formula & case & method & remark & segregation energy relative to the equivalent site in bulk Al$_{3}$Sc (negative if bound), most stable site [eV] \\
\hline
L12 Al$_{3}$Sc Σ5 (210)[001] symmetric tilt boundary with Ta replacing Sc & solute coverage of 0.89 nm⁻² & RPBE & not checked against measurements & -0.14 \\